DFT results

## Al3GaP2As2 (Cmm2), neutral V_P, 32-atom cell
DFT-r2SCAN results
total magnetic moment per cell: 0.999 μ_B
maximum site-projected spin moment: 0.170 μ_B

## BaAl2S4 (barium aluminum sulfide) (P4/nbm), neutral V_Al (site 1 of 2), 28-atom cell
DFT-PBEsol results
total magnetic moment per cell: 1 μ_B
maximum site-projected spin moment: 0.283 μ_B

## YRb2CsI6 (R3), neutral V_Rb (site 1 of 2), 30-atom cell
SCAN+rVV10 results
total magnetic moment per cell: 1 μ_B
maximum site-projected spin moment: 0.086 μ_B

## Ca2KO6I (R3), neutral V_Ca (site 1 of 2), 40-atom cell
LAK results
total magnetic moment per cell: 2 μ_B
maximum site-projected spin moment: 0.349 μ_B

## SrCaHf2O6 (Imm2), Nb substituting for Hf, 1 in 6
DFT-PBEsol results
total magnetic moment per cell: 0.969 μ_B
maximum site-projected spin moment: 0.423 μ_B

## VNbI6 (P-31m), neutral I_i, 24-atom cell
r2SCAN+D3(BJ) results
remark: doubtful: the moment doesn't fit the electron count, so bands are partly filled on this k-mesh
total magnetic moment per cell: 5.386 μ_B
maximum site-projected spin moment: 2.479 μ_B

## MoLa6O12 (R-3), P_O (next to 4 La), 1 in 24
TASK results
total magnetic moment per cell: 1 μ_B
maximum site-projected spin moment: 0.367 μ_B

## CuSiO3 (copper(II) metasilicate) (Pmma), Sc_Cu, 25% Sc
optB86b-vdW results
remark: not the ground state; doubtful: the cell isn't fully relaxed
total magnetic moment per cell: 2 μ_B
maximum site-projected spin moment: 0.571 μ_B

## Cs2ZnS2 (Ibam), Ba substituting for Cs, 1 in 12
r2SCAN+D4 results
remark: doubtful: the run may have ended in a false, metastable or unconverged electronic or spin state
total magnetic moment per cell: 0.000 μ_B
maximum site-projected spin moment: 0.000 μ_B

## AlGa7Te2Se6 (P3m1), Cd_Ga (site 3 of 7), 1 in 28
rVV10 results
remark: doubtful: the moment doesn't fit the electron count, so bands are partly filled on this k-mesh
total magnetic moment per cell: 0.555 μ_B
maximum site-projected spin moment: 0.041 μ_B

## GaInPAs (P-4m2), Ge_P (next to 4 In), 1 in 8
DFT-PBEsol results
remark: doubtful
total magnetic moment per cell: 0.247 μ_B
maximum site-projected spin moment: 0.050 μ_B

## GaCsSe2 (C2), neutral V_Ga (site 2 of 2), 32-atom cell
r2SCAN+rVV10 results
total magnetic moment per cell: 1 μ_B
maximum site-projected spin moment: 0.168 μ_B

## SrAl4O7 (strontium dialuminate) (C2/c), Nb_Sr, 1 in 4
DFT-r2SCAN results
total magnetic moment per cell: 3 μ_B
maximum site-projected spin moment: 1.773 μ_B

## α-As2Te3 (C2/m), Cr substituting for Te (site 3 of 3), 1 in 18
DFT (LDA) results
remark: doubtful: the run may have ended in a false, metastable or unconverged electronic or spin state
total magnetic moment per cell: 0.001 μ_B
maximum site-projected spin moment: 0.000 μ_B

## GaAl6P4As3 (R3m), neutral As vacancy (site 1 of 3), 42-atom cell
DFT (LDA) results
remark: doubtful: the moment doesn't fit the electron count, so bands are partly filled on this k-mesh
total magnetic moment per cell: 0.749 μ_B
maximum site-projected spin moment: 0.227 μ_B

## FeLiRb2F6 (Fm-3m), Sn_Fe, 1 in 4
DFT-r2SCAN results
total magnetic moment per cell: 14 μ_B
maximum site-projected spin moment: 4.102 μ_B